Simulation summary

We ran HISS on the double perovskite LiLa₂NbO₆ (010) surface (thickness t = 5.8 Å) and found that its valence band maximum below the vacuum level is 6.64 eV.
When a sheet of Sn5S6Se4 is calculated with EV93, the valence band maximum below the vacuum level is 5.95 eV.